Calculated properties

When tetragonal Al3Ga4AgLa2 [P-4m2] is calculated with r2SCAN meta-GGA, the interband ε_2 at 0.5 eV is 65, the interband ε_2 at 0.75 eV is 51, the interband ε_2 at 1 eV is 40, the interband ε_2 at 1.25 eV is 36, the interband ε_2 at 1.5 eV is 32 and the interband ε_2 at 2 eV is 31. When La3RhPt8 [R-3m] is calculated with r2SCAN meta-GGA, the interband ε_2 at 0.5 eV is 77, the interband ε_2 at 0.75 eV is 53, the interband ε_2 at 1 eV is 40, the interband ε_2 at 1.25 eV is 33, the interband ε_2 at 1.5 eV is 37 and the interband ε_2 at 2 eV is 23. When cubic Pb3Gd [Pm-3m] is calculated with r2SCAN meta-GGA, the interband ε_2 at 3 eV is 12 and the interband ε_2 at 5 eV is 7.3. When orthorhombic GaIn2Mg4 [Cmcm] is calculated with r2SCAN meta-GGA, the interband ε_2 at 0.5 eV is 111, the interband ε_2 at 0.75 eV is 78, the interband ε_2 at 1 eV is 61, the interband ε_2 at 1.25 eV is 41, the interband ε_2 at 1.5 eV is 41 and the interband ε_2 at 2 eV is 26. We ran r2SCAN meta-GGA on tetragonal ZnPdTi [P4/nmm] and found that its interband ε_2 at 3 eV is 13 and its interband ε_2 at 5 eV is 8.3. We ran r2SCAN meta-GGA on tetragonal Sn4Pt3IrCa2 [P-4m2] and found that its interband ε_2 at 3 eV is 7.5 and its interband ε_2 at 5 eV is 7.0. We ran r2SCAN meta-GGA on tetragonal ZnAu5Pd4 [P4/mmm] and found that its interband ε_2 at 0.5 eV is 46, its interband ε_2 at 0.75 eV is 41, its interband ε_2 at 1 eV is 38, its interband ε_2 at 1.25 eV is 27, its interband ε_2 at 1.5 eV is 21 and its interband ε_2 at 2 eV is 14. We ran r2SCAN+rVV10 on orthorhombic Bi2Ac3Te [Immm] and found that its interband ε_2 at 0.5 eV is 0.86, its interband ε_2 at 0.75 eV is 0.28, its interband ε_2 at 1 eV is 0.15, its interband ε_2 at 1.25 eV is 0.10, its interband ε_2 at 1.5 eV is 0.55 and its interband ε_2 at 2 eV is 6.3.